Computed values

Formula; Space group; Theory; Result
Au3AgIn; P3m1; MACE-MPA-0 (machine-learned potential); "c11 92.00 GPa; c12 86.50 GPa; c13 59.99 GPa; c33 129.6 GPa; c44 9.00 GPa"
LiBiO3; R-3; MACE-MPA-0 (machine-learned potential); "c11 149.6 GPa; c12 69.44 GPa; c13 13.41 GPa; c33 71.82 GPa; c44 0.66 GPa; maximum zone-centre vibrational frequency of the computational cell 557.8 cm⁻¹"